First-principles data

* Co(0001) (clean surface), surface Co atom (bonded to H and 9 Co; level with the adsorbate-free surface's top heavy atom; one of 3 alike) beside reacted SiH2I2 (split into SiH (on Co), H (on Co) and 2 × I (on Co)), adsorbed at an areal density of 1.19/nm²: r2SCAN on r2SCAN+rVV10 geometries (remark: other products may be lower) ground-state q_Bader(Co) 0.11 e, net Bader charge of the core-ionized cobalt atom, core-hole charge included -0.02 e, local spin magnetic moment on Co in the ground state 1.85 μB, local spin moment of Co in the presence of the core hole 0.47 μB, range (max − min) of Co 2p3/2 shifts over like atoms in the initial-state approximation 0.05 eV